Relaxed structures from a DFT study of Bi on As's site at the As core of the Lomer edge dislocation in GaAs (F-43m)

They can include metastable forms and reference structures, such as a clean host or a free molecule. Learned potentials proposed many of the starting structures, and made any amorphous part.

The defect in the dipole's cell (As279BiGa280), relaxed in r2SCAN:
560
Lattice="19.9079 -20.1493 -2.0116 19.9108 20.1493 1.9971 0 0 16.0337" pbc="T T T"
Ga 19.95 -18.007 -0.007
As 22.046 -16.57 -0.008
As 18.072 -16.517 -0.007
Ga 20.441 -12.26 -0.01
Ga 24.454 -12.315 0.009
Ga 16.522 -12.174 0.013
Ga 12.625 -11.982 -0.004
As 22.482 -10.853 0.017
As 26.521 -10.891 -0.009
As 18.505 -10.796 0.019
As 10.612 -10.674 -0.004
As 14.633 -10.684 -0.006
Ga 8.63 -6.674 -0.003
Ga 12.594 -6.672 -0.004
Ga 16.495 -6.565 -0.002
Ga 24.381 -6.472 -0.005
Ga 28.474 -6.377 -0.01
Ga 32.586 -6.379 -0.012
As 10.611 -5.36 -0.003
As 6.725 -5.224 -0.003
As 14.501 -5.222 -0.005
As 18.318 -4.991 0.021
As 22.34 -4.987 0.019
As 26.359 -4.973 -0.009
As 34.696 -4.976 -0.012
As 30.529 -4.854 -0.011
Ga 9.397 -1.241 -0.004
Ga 11.831 -1.237 -0.004
Ga 5.555 -0.824 -0.001
Ga 15.67 -0.811 -0.006
Ga 1.542 -0.744 0
Ga 19.69 -0.735 -0.003
Ga 23.73 -0.692 -0.008
Ga 37.324 -0.7 -0.014
Ga 27.818 -0.621 -0.01
Ga 33.232 -0.623 -0.012
Ga 20.352 -6.359 0.143
As 19.555 -19.408 1.997
Ga 18.29 -15.103 1.999
Ga 22.259 -15.15 1.999
As 24.358 -13.76 2.009
As 20.329 -13.68 1.998
As 16.461 -13.543 2.013
Ga 18.525 -9.359 1.998
Ga 22.46 -9.364 1.997
Ga 26.505 -9.398 1.994
Ga 10.615 -9.331 1.999
Ga 14.624 -9.336 1.996
As 8.606 -8.016 2.001
As 12.623 -8.016 1.999
As 16.574 -7.932 2.001
As 20.469 -7.897 2.042
As 24.469 -7.929 1.998
As 28.514 -7.876 1.993
Ga 10.613 -4.028 2.001
Ga 6.843 -3.864 2.001
Ga 14.384 -3.859 1.999
Ga 18.134 -3.589 2.018
Ga 22.148 -3.562 2.014
Ga 26.225 -3.515 1.996
Ga 34.832 -3.521 1.992
Ga 30.529 -3.36 1.993
As 8.788 -2.512 2
As 12.435 -2.511 2.001
As 5.121 -2.215 2.003
As 16.089 -2.19 2.008
As 20.046 -2.138 2.003
As 24.075 -2.092 2.007
As 36.993 -2.119 1.991
As 28.227 -2.021 1.995
As 32.829 -2.025 1.992
Ga 8.188 1.906 2.002
Ga 13.043 1.916 1.999
Ga 4.057 2.094 2.004
Ga 17.178 2.103 1.998
Ga 21.192 2.151 1.997
Ga 25.129 2.21 1.996
Ga 35.922 2.202 1.991
Ga 28.789 2.683 1.993
Ga 32.254 2.675 1.992
As 10.62 3.107 2
As 6.245 3.461 2.003
As 14.991 3.469 1.999
As 19.097 3.587 1.997
As 23.069 3.641 1.997
As 26.769 3.938 1.994
As 34.276 3.925 1.993
As 30.524 4.277 1.993
Ga 8.608 7.714 2.002
Ga 12.638 7.718 2
Ga 16.712 7.866 1.998
Ga 20.702 7.901 1.996
Ga 24.595 8.01 1.995
Ga 28.509 8.172 1.994
As 10.623 9.242 2
As 14.634 9.266 1.999
As 18.689 9.337 1.998
As 22.609 9.397 1.995
As 26.501 9.472 1.994
Ga 24.643 13.585 1.995
Ga 16.767 13.68 1.999
Ga 20.775 13.674 1.997
As 18.825 15.122 1.998
As 22.786 15.112 1.997
Ga 19.951 -18.009 4.003
As 22.045 -16.573 4.002
As 18.073 -16.519 4.002
Ga 20.439 -12.253 4
Ga 24.434 -12.289 4
Ga 16.542 -12.147 4.003
Ga 12.63 -11.98 4.003
As 26.512 -10.887 3.999
As 18.529 -10.758 4.001
As 22.454 -10.816 3.998
As 10.616 -10.673 4.004
As 14.637 -10.68 4.002
Ga 8.633 -6.675 4.005
Ga 12.599 -6.673 4.003
Ga 16.498 -6.56 4.004
Ga 20.366 -6.47 4.025
Ga 24.376 -6.464 4.001
Ga 28.469 -6.378 3.998
Ga 32.583 -6.379 3.996
As 10.615 -5.362 4.004
As 6.727 -5.226 4.005
As 14.503 -5.221 4.003
As 18.352 -5.028 4.004
As 22.317 -5.019 4.003
As 26.357 -4.973 3.999
As 34.694 -4.977 3.996
As 30.526 -4.855 3.997
Ga 9.397 -1.241 4.005
Ga 11.831 -1.236 4.005
Ga 5.555 -0.824 4.007
Ga 15.663 -0.804 4.009
Ga 1.542 -0.745 4.008
Ga 19.69 -0.731 4.004
Ga 23.734 -0.679 4.007
Ga 37.324 -0.701 3.995
Ga 27.819 -0.619 3.999
Ga 33.232 -0.623 3.997
As 7.752 0.527 4.007
As 13.47 0.539 4.006
As 3.679 0.692 4.008
As 17.55 0.702 4.003
As 21.586 0.754 4.003
As 25.629 0.831 4.004
As 35.429 0.814 3.995
As 29.278 1.346 3.998
As 31.764 1.339 3.997
Ga 10.62 4.632 4.005
Ga 6.413 4.896 4.013
Ga 14.831 4.912 4.003
Ga 18.884 5.011 4.001
Ga 22.851 5.058 4
Ga 26.679 5.312 3.997
Ga 34.358 5.288 4.003
Ga 30.523 5.576 3.998
As 8.586 6.209 4.006
As 12.653 6.214 4.004
As 16.795 6.413 4.002
As 20.813 6.479 4.001
As 24.664 6.635 3.999
As 28.516 6.839 3.998
As 32.532 6.833 3.998
Ga 10.62 10.746 4.004
Ga 14.644 10.755 4.003
Ga 18.689 10.782 4.002
Ga 22.611 10.79 4
Ga 26.515 10.817 3.999
As 16.679 12.22 4.003
As 20.671 12.25 4.001
As 24.563 12.216 3.999
As 12.632 12.273 4.004
Ga 22.983 16.524 4.001
Ga 19.013 16.553 4.002
As 21.094 18 4.001
As 19.555 -19.411 6.005
Ga 18.291 -15.1 6.005
Ga 22.258 -15.146 6.004
As 20.328 -13.677 6.004
As 24.348 -13.743 6.003
As 16.473 -13.525 6.006
Ga 18.528 -9.364 6.006
Ga 22.456 -9.37 6.003
Ga 26.5 -9.395 6.002
Ga 10.617 -9.33 6.008
Ga 14.627 -9.333 6.006
As 8.607 -8.016 6.009
As 12.625 -8.015 6.007
As 16.578 -7.933 6.007
As 20.47 -7.904 6.005
As 24.464 -7.928 6.003
As 28.512 -7.876 6.002
Ga 10.616 -4.03 6.008
Ga 6.844 -3.866 6.009
Ga 14.387 -3.858 6.008
Ga 18.155 -3.615 6.005
Ga 22.132 -3.586 6.004
Ga 26.221 -3.515 6.002
Ga 34.831 -3.522 6
Ga 30.527 -3.362 6.001
As 8.79 -2.516 6.007
As 12.438 -2.511 6.008
As 5.122 -2.216 6.011
As 16.105 -2.202 6.006
As 20.047 -2.141 6.005
As 24.061 -2.108 6.004
As 36.992 -2.121 5.998
As 28.224 -2.022 6.002
As 32.828 -2.027 6
Ga 8.189 1.903 6.013
Ga 13.038 1.921 6.007
Ga 4.057 2.093 6.013
Ga 17.177 2.106 6.005
Ga 21.191 2.155 6.005
Ga 25.132 2.22 6.004
Ga 35.923 2.2 6
Ga 28.788 2.684 6.002
Ga 32.252 2.672 6.004
As 10.619 3.108 6.009
As 6.247 3.457 6.014
As 14.989 3.47 6.007
As 19.096 3.59 6.006
As 23.069 3.645 6.005
As 26.771 3.944 6.003
As 34.274 3.919 6.006
As 30.525 4.276 6.002
Ga 8.602 7.716 6.01
Ga 12.635 7.718 6.008
Ga 16.71 7.866 6.007
Ga 20.702 7.901 6.005
Ga 24.596 8.011 6.003
Ga 28.512 8.173 6.002
As 10.618 9.242 6.009
As 14.631 9.266 6.008
As 18.689 9.337 6.007
As 22.61 9.397 6.004
As 26.504 9.472 6.003
Ga 24.644 13.585 6.003
Ga 16.766 13.68 6.007
Ga 20.775 13.673 6.005
As 18.824 15.121 6.006
As 22.787 15.111 6.004
Ga 19.95 -18.009 8.008
As 22.045 -16.573 8.006
As 18.073 -16.519 8.007
Ga 20.439 -12.253 8.009
Ga 24.434 -12.289 8.006
Ga 16.541 -12.147 8.008
Ga 12.63 -11.98 8.012
As 26.512 -10.887 8.006
As 18.529 -10.759 8.011
As 22.454 -10.816 8.008
As 10.616 -10.672 8.013
As 14.637 -10.68 8.01
Ga 8.633 -6.675 8.014
Ga 12.599 -6.673 8.011
Ga 16.498 -6.56 8.009
Ga 20.365 -6.47 7.984
Ga 24.376 -6.464 8.005
Ga 28.468 -6.378 8.006
Ga 32.583 -6.379 8.005
As 10.615 -5.362 8.012
As 6.727 -5.226 8.013
As 14.503 -5.221 8.012
As 18.351 -5.028 8.007
As 22.317 -5.019 8.006
As 26.357 -4.973 8.006
As 34.695 -4.977 8.004
As 30.526 -4.855 8.005
Ga 9.398 -1.244 8.011
Ga 11.831 -1.237 8.012
Ga 5.556 -0.826 8.015
Ga 15.663 -0.803 8.003
Ga 1.542 -0.747 8.016
Ga 19.69 -0.731 8.007
Ga 23.733 -0.679 8
Ga 37.324 -0.703 8.003
Ga 27.817 -0.62 8.006
Ga 33.232 -0.625 8.004
As 7.753 0.523 8.014
As 13.469 0.539 8.008
As 3.679 0.689 8.016
As 17.55 0.702 8.007
As 21.586 0.754 8.006
As 25.629 0.831 8.004
As 35.429 0.811 8.002
As 29.275 1.345 8.006
As 31.76 1.334 8.005
Ga 10.618 4.633 8.013
Ga 6.406 4.905 8.015
Ga 14.83 4.912 8.011
Ga 18.884 5.012 8.01
Ga 22.851 5.058 8.01
Ga 26.68 5.313 8.008
Ga 34.369 5.299 8.004
Ga 30.525 5.577 8.006
As 8.583 6.212 8.014
As 12.652 6.214 8.012
As 16.794 6.414 8.011
As 20.813 6.479 8.01
As 24.665 6.635 8.008
As 28.518 6.84 8.007
As 32.535 6.835 8.005
Ga 10.617 10.747 8.013
Ga 14.643 10.755 8.012
Ga 18.688 10.782 8.011
Ga 22.611 10.79 8.008
Ga 26.516 10.817 8.007
As 16.678 12.22 8.011
As 20.671 12.25 8.009
As 24.564 12.216 8.007
As 12.631 12.273 8.012
Ga 22.983 16.523 8.009
Ga 19.013 16.552 8.01
As 21.094 17.999 8.009
As 19.555 -19.408 10.013
Ga 22.259 -15.15 10.01
Ga 18.29 -15.104 10.011
As 24.358 -13.76 9.998
As 20.329 -13.68 10.011
As 16.461 -13.544 9.998
Ga 18.524 -9.36 10.014
Ga 22.461 -9.365 10.01
Ga 26.505 -9.398 10.011
Ga 10.615 -9.33 10.017
Ga 14.623 -9.336 10.016
As 8.606 -8.016 10.018
As 12.623 -8.015 10.016
As 16.574 -7.933 10.013
As 20.468 -7.898 9.968
As 24.468 -7.929 10.008
As 28.514 -7.876 10.01
Ga 10.613 -4.029 10.016
Ga 6.843 -3.865 10.017
Ga 14.383 -3.859 10.016
Ga 18.133 -3.588 9.993
Ga 22.149 -3.561 9.994
Ga 26.225 -3.516 10.009
Ga 34.832 -3.522 10.009
Ga 30.529 -3.361 10.009
As 8.789 -2.514 10.016
As 12.435 -2.511 10.017
As 5.121 -2.216 10.019
As 16.088 -2.189 10.004
As 20.046 -2.138 10.008
As 24.075 -2.091 10
As 36.993 -2.12 10.008
As 28.227 -2.021 10.01
As 32.829 -2.027 10.009
Ga 8.189 1.903 10.016
Ga 13.043 1.916 10.015
Ga 4.057 2.093 10.019
Ga 17.177 2.103 10.012
Ga 21.191 2.151 10.012
Ga 25.129 2.21 10.012
Ga 35.922 2.2 10.006
Ga 28.788 2.683 10.01
Ga 32.251 2.671 10.006
As 10.62 3.106 10.016
As 6.247 3.457 10.014
As 14.99 3.469 10.015
As 19.096 3.587 10.014
As 23.068 3.641 10.013
As 26.768 3.938 10.011
As 34.274 3.919 10.003
As 30.524 4.275 10.009
Ga 8.602 7.716 10.017
Ga 12.635 7.718 10.017
Ga 16.71 7.866 10.015
Ga 20.702 7.901 10.014
Ga 24.596 8.011 10.012
Ga 28.512 8.174 10.011
As 10.618 9.242 10.017
As 14.631 9.266 10.016
As 18.688 9.337 10.015
As 22.609 9.398 10.013
As 26.504 9.472 10.012
Ga 24.644 13.585 10.012
Ga 16.766 13.679 10.015
Ga 20.775 13.673 10.014
As 18.824 15.121 10.014
As 22.787 15.111 10.013
Ga 20.352 -6.355 11.862
Ga 19.95 -18.007 12.018
As 22.046 -16.571 12.016
As 18.072 -16.517 12.017
Ga 20.441 -12.261 12.019
Ga 24.454 -12.316 11.997
Ga 16.52 -12.176 11.999
Ga 12.625 -11.982 12.019
As 22.483 -10.853 11.99
As 26.522 -10.891 12.014
As 18.503 -10.798 11.992
As 10.611 -10.674 12.02
As 14.632 -10.684 12.019
Ga 8.631 -6.674 12.022
Ga 12.594 -6.672 12.019
Ga 16.494 -6.566 12.016
Ga 24.381 -6.472 12.011
Ga 28.474 -6.377 12.014
Ga 32.586 -6.379 12.013
As 10.611 -5.36 12.02
As 6.725 -5.224 12.022
As 14.5 -5.222 12.02
As 18.316 -4.992 11.99
As 22.342 -4.985 11.989
As 26.359 -4.974 12.014
As 34.696 -4.976 12.013
As 30.529 -4.854 12.013
Ga 9.397 -1.242 12.021
Ga 11.831 -1.237 12.021
Ga 5.555 -0.824 12.023
Ga 15.67 -0.81 12.019
Ga 1.542 -0.745 12.024
Ga 19.69 -0.735 12.014
Ga 23.73 -0.692 12.016
Ga 37.324 -0.701 12.011
Ga 27.818 -0.621 12.015
Ga 33.232 -0.624 12.013
As 7.752 0.527 12.022
As 13.474 0.535 12.019
As 3.679 0.691 12.024
As 17.552 0.7 12.017
As 21.586 0.75 12.016
As 25.624 0.823 12.017
As 35.429 0.814 12.011
As 29.277 1.345 12.014
As 31.764 1.339 12.013
Ga 10.62 4.631 12.02
Ga 6.413 4.896 12.017
Ga 14.832 4.911 12.019
Ga 18.884 5.01 12.018
Ga 22.85 5.056 12.017
Ga 26.678 5.309 12.015
Ga 34.358 5.288 12.005
Ga 30.522 5.575 12.013
As 8.587 6.209 12.02
As 12.654 6.213 12.02
As 16.795 6.413 12.019
As 20.813 6.478 12.018
As 24.663 6.633 12.016
As 28.515 6.838 12.014
As 32.532 6.832 12.011
Ga 10.62 10.746 12.022
Ga 14.644 10.755 12.02
Ga 18.688 10.782 12.019
Ga 22.611 10.79 12.017
Ga 26.515 10.817 12.016
As 16.679 12.22 12.02
As 24.563 12.217 12.016
As 12.632 12.274 12.021
As 20.671 12.25 12.018
Ga 22.983 16.523 12.017
Ga 19.014 16.552 12.019
As 21.094 17.999 12.018
As 19.555 -19.407 14.022
Ga 18.287 -15.102 14.022
Ga 22.263 -15.148 14.021
As 20.329 -13.683 14.021
As 24.354 -13.746 14.02
As 16.469 -13.529 14.023
Ga 18.392 -9.473 14.022
Ga 22.61 -9.48 14.02
Ga 26.545 -9.396 14.019
Ga 10.597 -9.333 14.025
Ga 14.587 -9.334 14.023
As 8.595 -8.015 14.026
As 12.596 -8.013 14.024
As 16.532 -7.938 14.024
Bi 20.482 -7.888 14.019
As 24.523 -7.935 14.02
As 28.542 -7.873 14.019
Ga 10.614 -4.029 14.025
Ga 6.844 -3.865 14.026
Ga 14.385 -3.861 14.024
Ga 18.158 -3.606 14.022
Ga 22.126 -3.589 14.022
Ga 26.221 -3.518 14.019
Ga 34.832 -3.521 14.017
Ga 30.528 -3.361 14.018
As 8.789 -2.513 14.025
As 12.438 -2.511 14.026
As 5.121 -2.215 14.028
As 16.102 -2.204 14.023
As 20.049 -2.137 14.022
As 24.059 -2.113 14.021
As 36.993 -2.119 14.016
As 28.224 -2.023 14.019
As 32.829 -2.026 14.017
Ga 8.188 1.905 14.027
Ga 13.044 1.915 14.024
Ga 4.057 2.094 14.028
Ga 17.178 2.102 14.022
Ga 21.191 2.149 14.021
Ga 25.129 2.21 14.021
Ga 35.921 2.202 14.015
Ga 28.789 2.683 14.019
Ga 32.254 2.675 14.017
As 10.62 3.107 14.025
As 6.245 3.461 14.026
As 14.991 3.468 14.024
As 19.097 3.587 14.022
As 23.068 3.64 14.021
As 26.769 3.937 14.019
As 34.276 3.925 14.016
As 30.524 4.276 14.018
Ga 8.608 7.714 14.024
Ga 12.638 7.718 14.024
Ga 16.712 7.866 14.023
Ga 20.702 7.9 14.022
Ga 24.595 8.009 14.02
Ga 28.508 8.171 14.018
As 10.623 9.242 14.025
As 14.634 9.265 14.024
As 18.689 9.337 14.023
As 22.609 9.397 14.021
As 26.501 9.471 14.02
Ga 24.643 13.585 14.02
Ga 16.767 13.68 14.024
Ga 20.775 13.673 14.022
As 18.825 15.122 14.023
As 22.786 15.112 14.022
As 7.751 0.527 16.031
As 13.474 0.535 16.028
As 3.679 0.692 16.033
As 17.552 0.7 16.027
As 21.586 0.75 16.026
As 25.624 0.823 16.025
As 35.429 0.815 16.02
As 29.278 1.345 16.023
As 31.765 1.339 16.022
Ga 10.62 4.632 16.03
Ga 6.409 4.902 16.031
Ga 14.832 4.911 16.028
Ga 18.884 5.01 16.027
Ga 22.85 5.056 16.025
Ga 26.678 5.309 16.023
Ga 34.366 5.297 16.021
Ga 30.523 5.576 16.022
As 8.586 6.211 16.03
As 12.654 6.213 16.029
As 16.796 6.413 16.028
As 20.813 6.478 16.026
As 24.664 6.633 16.024
As 28.515 6.838 16.023
As 32.533 6.834 16.021
Ga 10.636 10.746 16.03
Ga 14.65 10.755 16.029
Ga 18.69 10.782 16.027
Ga 22.609 10.79 16.025
Ga 26.508 10.816 16.024
As 16.683 12.22 16.028
As 24.559 12.217 16.024
As 12.643 12.274 16.029
As 20.671 12.251 16.026
Ga 22.983 16.524 16.026
Ga 19.014 16.553 16.027
As 21.094 18 16.026
